Calculated properties

With DFT-PBEsol, we obtain for BaIrAlO<sub>6</sub> in P-31c an energy relative to the ordered P312 structure of -0.016 meV/atom.